| Formula | Space group | Case | Method | Remark | Result |
|---|---|---|---|---|---|
| iridium monosilicide | Pnma, #62 | V_Ir–I complex, I next to 6 Si and 4 Ir | PBEsol on rescaled r2SCAN geometries | not checked against measurements; the lowest interstitial has a host atom off its site, which may take a high barrier to reach; the small cell strains the interstitial, raising its energy | binding energy of interstitial I to the vacancy (positive if they attract, without zero-point energy) 2.42 eV; binding energy of interstitial I to the vacancy (positive if they attract, with zero-point energy from r2SCAN) 2.43 eV |
| titanium disilicide | Cmcm, #63 | V_Si–I complex, the lowest of the inequivalent Si sites, I next to 4 Ti and 8 Si | r2SCAN | not checked against measurements; the lowest interstitial has a host atom off its site, which may take a high barrier to reach; the small cell strains the interstitial, raising its energy; includes the vacancy's move to another kind of site | binding energy of interstitial I to the vacancy (positive if they attract, without zero-point energy) 5.19 eV; binding energy of interstitial I to the vacancy (positive if they attract, with zero-point energy) 5.19 eV |